First-principles data

## a-In–Ga–Zn–O with cation ratio In:Ga:Zn = 1:2:1, O atom (bonded to 3 In and 1 Ga at 1.97 to 2.24 Å), defect-free, quenched sample 8
HSE06 on r2SCAN geometries results
remark: such values missed their lab check; a learned potential made the glass
¹⁷O QCC (C_Q): 2.17 MHz

## oxygen vacancy in amorphous In–Ga–Zn–O (In:Ga:Zn = 3:2:1), 174-atom sample no. 6
DFT (r2SCAN) results
remark: a learned potential made the glass; not checked against measurements
⟨E⟩ over all locally relaxed O sites minus E of the most stable configuration found, charge state +2: 1.66 eV

## 4H-SiC, (Sc_Si–V_C) defect complex, on the hexagonal site of C and the quasi-cubic site of Si, net spin 1 μB at charge 0 and 0 μB at charge -1
DFT (r2SCAN) results
remark: the spin is unsure
generalized coordinate change ΔQ, charge states 0/-1: 1.14 amu^½ Å
largest single-atom relaxation between charge states 0 and -1: 0.10 angstrom

## zero-bias junction of FE Hf0.5Zr0.5O2(001) (Pca2_1) with Ti-terminated TiN(111) on both sides, 8 cation planes thick, ordered alloy, rock-salt TiN strained to fit the film, abrupt single-domain model, polarization counted from cubic fluorite, with Ta in place of all the outermost cations and 1/2 O added for each outermost cation at its top interface, polarized toward the top interface, at the interface that the polarization points toward
r2SCAN+rVV10 results
remark: not checked against measurements
distance between the film's outermost cation plane and the first electrode plane: 2.40 angstrom
buckling of the first electrode layer: 0.35 angstrom
areal Bader charge density of the nearer half of the electrode: 6.83 e/nm²
mean QTAIM charge of the outermost O atoms in the film: -1.31 e
maximum protrusion of film oxygen beyond the film's outermost cations: 1.26 angstrom

## p(2×1)-O/Mo(110) (0.5 ML, threefold hollow), C atom (bonded to 3 H and C; one of 4 alike) of intact adsorbed Si(OEt)4, coverage 0.89 per nm²
PBEsol ΔSCF on r2SCAN+rVV10 geometries results
remark: not checked against measurements; at best metastable, as a reacted form is lower; the hole is probably overscreened in this small cell
core-level C 1s binding-energy shift (relative to C bonded to 3 H and C in gaseous Si(OEt)4, after adding the adsorbate-free surface's work function): -0.13 eV

## ZnS (F-43m), substitutional P on the S site at the S-core 30° Shockley partial, Burgers vector 1/6⟨112⟩, line along ⟨110⟩, glide plane (111), core structure: glide set, unreconstructed, one defect per 15.2 Å of line
DFT (r2SCAN) results
remark: this method missed its lab check in Si; includes the potential of a charged line, which depends on the cell
dislocation binding energy with the Fermi level at the middle of the band gap, positive if attractive, defect charge -1 in the bulk and +1 at the dislocation core: 0.68 eV
E_b to the dislocation (q = +1, E_b > 0 attractive): 2.96 eV
E_b to the dislocation (q = -1, E_b > 0 attractive): -0.29 eV

## V_O + NH complex near the a-HfO2/a-SiO2 interface, 5.5 Å into the amorphous SiO2 from interface 1
hybrid DFT (HSE06) results
remark: one site in one model; not checked against measurements
dissociation energy into the defect plus a free NH radical (positive if bound), charge +2 conserved: 2.85 eV
dissociation energy into the defect plus a free NH radical (positive if bound), charge +1 conserved: 4.64 eV
dissociation energy into the defect plus a free NH radical (positive if bound), charge 0 conserved: 4.66 eV
E_bind(NH) (relative to the isolated radical, Fermi energy at the VBM of amorphous HfO2, positive if exothermic): 2.85 eV
binding energy relative to an isolated NH radical (positive if bound) with the Fermi level at midgap of amorphous HfO2: 4.66 eV
BE w.r.t. free NH radical (E_F at amorphous HfO2 CB minimum, positive = bound): 4.66 eV

## gas-phase reaction MoCl5 + Si(OH)(NH2)3 → Mo(OSi(NH2)3)Cl4 + HCl, second reactant: a molecular model of a silanol on nitride; surface modeled: silicon nitride
r2SCAN-D4//ωB97X-D3(BJ) results
remark: not checked against measurements; the new group bends back onto the metal, which a surface may not allow
ΔH of reaction at 298 K: -90.1 kJ mol⁻¹

## AlRu (Pm-3m), substitutional-interstitial Cu-C pair (Cu on the Ru site), CsCl type structure, 108-site supercell
DFT (r2SCAN) results
remark: not checked against measurements
E_bind for the most energetically favourable geometry found (positive if bound): -0.074 eV

## Si(110), with one H on each top Si atom, reaction Si-H* + SiH3(NiPr2) → Si-SiH3* + HNiPr2 (ligand exchange on a hydrogen-ended surface), 1.25 nm² cell
transition-state theory on HSE06-D3(BJ)//r2SCAN+rVV10 results
remark: not checked against measurements
log10[k(100 °C)/s⁻¹], starting from the adsorbed state: -2.7
log10[k(200 °C)/s⁻¹], starting from the adsorbed state: 0.4
log10[k(300 °C)/s⁻¹], starting from the adsorbed state: 2.5
log10[k(400 °C)/s⁻¹], starting from the adsorbed state: 3.9

## heavily doped AlAs (F-43m) with 1.56% substitution of Al by Mg ([Mg] = 3.4×10²⁰ cm⁻³), periodic array of neutral dopants, at the undoped r2SCAN lattice, site symmetry -43m
DFT (r2SCAN) results
remark: not checked against measurements
average bond length around Mg: 2.555 angstrom
displacement of the Mg atom from its ideal lattice site: 0.00 angstrom
mean NN distance d_NN of the replaced atom (undoped host): 2.459 angstrom

## N2O on unpassivated, bare Cu(100), coverage 0.99 per nm², intact
vdW-DF2 results
remark: the same calculation in r2SCAN+rVV10 missed its lab check; at best metastable, as a reacted form is lower in r2SCAN+rVV10
adsorption energy (negative if bound): 0.01 eV

## TiN(001)/m-HfO2(010)/TiN(001) (+3.7 O/nm²), Ti vacancy (in the electrode's outer plane; nearest its centre are Ti at 1.8 Å, O at 2.0 Å and N at 2.1 Å) in a stack
PBEsol on r2SCAN geometries results
remark: atoms' shifts narrowly missed their lab check; one small model of the interface; includes a wider rearrangement of the stack; atoms move off their sites
defect-induced Ti 2p BE shift in the initial-state approximation (one atom, 1.8 Å from the defect center): -0.32 eV
defect-induced O 1s BE shift in the initial-state approximation (one atom, 2.0 Å from the defect center): 0.35 eV
defect-induced N 1s BE shift in the initial-state approximation (one atom, 2.1 Å from the defect center): -0.43 eV
defect-induced initial-state N 1s binding-energy shift averaged over 2 atoms 2.2 Å from the defect center: -0.69 eV
defect-induced initial-state N 1s binding-energy shift for one atom 2.3 Å from the defect center (lower-valued of 2 site types at that distance): -0.49 eV
initial-state N 1s core-electron binding energy shift (ΔCEBE) induced by the defect on one atom lying 2.3 Å from its centre, the higher in value of 2 classes at that radius: -0.37 eV

## polar orthorhombic (Pca21) HfO2 with Gd on 6.25% of the cation sites and compensating vacancies on 1.56% of the O sites, (001) film at +3% biaxial strain, one quasi-random Hf30Gd2O63 cell, uniform polarization reversal with oxygen crossing the cation planes, through Pbcm
r2SCAN+rVV10 results
remark: 4f levels left out
volume per cation at the transition state: 33.78 Å³
calculated band gap E_g (at the transition state): 3.40 eV

## MgO(111) covered with bridging OH at 13.1 per square nanometre, band of the bend of OH bonded to three Mg (mixed with the bend of OH bonded to Hf and three Mg; the 4th highest in wavenumber of 4 such; 6 modes per cell) at the reacting site after the step O-H* + Hf(NMe2)4 → O-Hf(NMe2)3* + HNMe2, 0.9 nm² cell
r2SCAN+rVV10 results
remark: such values missed their lab check in r2SCAN+rVV10; the product may have lower forms; less sure, as it couples to atoms that were held
minimum harmonic wavenumber among the band's modes: 562 cm⁻¹
harmonic wave number of the uppermost mode in the band: 656 cm⁻¹
harmonic infrared absorption frequency for surface-normal polarisation: 572 cm⁻¹
ω_harm (E ∥ surface): 607 cm⁻¹

## bixbyite Y2O3, (Hf_Y–N_O) defect complex, charge +1, spin 1/2, on the Y site with 6 O at a mean 2.28 Å, about C1 symmetry, nucleus: Y with 5 O at 2.21 to 2.31 Å and 1 N at 2.50 Å, 2.5 Å from the atom with the most spin
hybrid DFT (HSE06) results
remark: the isotropic part lacks core polarization
yttrium-89 principal hyperfine coupling closest to zero: -11.2 MHz
yttrium-89 principal hyperfine coupling of intermediate magnitude: -11.4 MHz
largest-magnitude principal value of the ⁸⁹Y hyperfine tensor: -28.4 MHz

## α-AlF3(01-12) plus one AlF3 unit, reaction Al* + 3 F* + en(g) → AlF3(en)(g) (en = ethylenediamine) at the added Al atom (originally bonded to 5 F), 1.92 nm² cell
r2SCAN+rVV10 results
remark: not checked against measurements
net reaction energy per atom removed: 1.32 eV

## amorphous Ti48Si12N40, melt-quenched
LDA on PBEsol geometries results
remark: a learned potential made the glass
electronic density of states at the Fermi energy: 0.46 states/(eV atom)

## a-In–Ga–Zn–O with cation ratio In:Ga:Zn = 2:1:3, O atom (bonded to 1 In and 3 Zn at 1.95 to 2.20 Å), defect-free, quenched sample 4
HSE06 on r2SCAN geometries results
remark: such values missed their lab check; a learned potential made the glass
¹⁷O QCC (C_Q): -3.41 MHz

## α-Al2O3 (R-3c), N on O's site next to Si on Al's site, charge +1, spin 1/2, about C1 symmetry, nucleus: O with 4 Al at 1.85 to 2.03 Å, 2.72 Å from the atom with the most spin
hybrid DFT (HSE06) results
p-orbital spin population in the atom's PAW sphere: 0.030 electrons

## β-Si3N4, (Mg_Si–Si_N) defect complex, in its lowest form at each charge
hybrid DFT (HSE06) results
remark: not checked against measurements
(+/0) charge transition level above the VBM: 3.05 eV
d(E_T − E_V)/dp, +1/0 level: 27 meV/GPa
pressure coefficient of the (+1/0) transition level relative to the conduction band, as depth below the CBM: -14 meV/GPa

## gaseous Zn4(C5H9O2)4(Et)4 in the saturated vapor over solid Zn4(C5H9O2)4(Et)4 (C5H9O2 has SMILES [O-]CC1CCCO1), molecular crystal, space group I41/a, 2 formula units per primitive cell
r2SCAN+rVV10//rev-vdW-DF2 results
remark: the same calculation in rev-vdW-DF2 missed its lab check on differences between like compounds; melting and decomposition are ignored
mol. frac. at temp. where VP is 1 Torr: 0.35

## substitutional Ga on the Si site near the interface of Si3N4 on the polar faces of Al0.25Ga0.75N, 1.9 Å into the amorphous Si3N4 from interface 1, the metal face, (0001), of Al0.25Ga0.75N against Si3N4, at a site bonded to 4 N
hybrid DFT (HSE06) results
remark: one site in one model; the defect moves or rebonds away from this site; this method missed its lab check
isotropic hyperfine coupling constant A_iso of the 14N nucleus with the most spin density, charge state 0: 35.0 MHz

## dissociation step Al(CH3)3(ad) → Al(CH3)2(ad) + CH3(ad) on Al/Ir-terminated IrAl(110) precovered with 15.6 × 10¹⁴ Ir atoms/cm², 1.02 nm² cell
optB88-vdW//rev-vdW-DF2 results
remark: the same calculation in rev-vdW-DF2 missed its lab check on clean surfaces' barriers; an adsorbed state may be short-lived; no saddle, as the path falls straight to the products; a reactant or product has no intact minimum
E_max(proposed path) − E(separately adsorbed products): 0.31 eV